Computed values

Within VASP (HSE06, coarse mesh), InAs at +1% strain is found to have a log10 of the direct hole Auger coefficient Cp of -27.77 cm⁶/s and a height of the lowest X or L valley of 1.18 eV.